Computed values

HSE06 on r2SCAN geometries gives an O atom (bonded to 2 In and 2 Ga; 3.42 Å from the defect) at an O vacancy holding one H (charge -1; as H on metal; the missing O was bonded to 2 In and 1 Ga; nearest metals In at 1.4 Å, In at 2.1 Å, Ga at 2.7 Å, Ga at 3.2 Å and Zn at 3.2 Å) in low-density non-crystalline InGaZnO$_4$ (mass density 5.53 g/cm³) (remark: such values missed their lab check; a learned potential made the glass; it may ionize in a larger cell; metals trap two of the electrons, and in HSE06 such forms are almost never as stable as charge +1) a ¹⁷O quadrupolar coupling constant C_Q of -3.23 MHz.